Computed values

With r²SCAN, we obtain for an In atom (with a share of the trapped electrons; neighbours O at 2.06, 2.22, 2.23, 2.29 and 2.53 Å; nearest metal In at 2.82 Å; 2.01 Å from the defect) at an O vacancy (charge 0; the missing O was bonded to 3 In and 1 Ga; nearest metals In at 1.9 Å, In at 2.0 Å, In at 2.5 Å, Ga at 2.5 Å and Ga at 2.9 Å) in amorphous InGaZnO4 (remark: not checked against measurements; a learned potential made the glass; with the core hole its sign may differ) an initial-state In 1s binding-energy shift (relative to its element's mean in the defect-free film) of 0.37 eV and an initial-state In 1s binding-energy shift (relative to the same atom without the defect) of 0.26 eV.